First-principles data

Crystal & System & Method & Remark & Result \\
\hline
Cd-site-doped CdTe (F-43m) with 4.5×10²⁰ Na atoms per cm³ (3.12% of that sublattice) & non-SOC calculation, ordered array of charge-neutral dopants, undoped r2SCAN+rVV10 cell parameters & DFT-r2SCAN & not checked against measurements & hole–dopant scattering potential (rms matrix element × cell volume) for states 0.48 Å⁻¹ apart and 0.18 eV from the band edge 43 eV Å³ \\
InAlP2 (P-4m2) with 1.56% of the P sites occupied by Ge (3.4×10²⁰ cm⁻³) & ordered alloy, periodically repeated neutral dopants, lattice constants fixed at the undoped r2SCAN values, no SOC & DFT-r2SCAN & not checked against measurements & hole–dopant scattering potential (rms matrix element × cell volume) for states 0.48 Å⁻¹ apart and 0.17 eV from the band edge 230 eV Å³ \\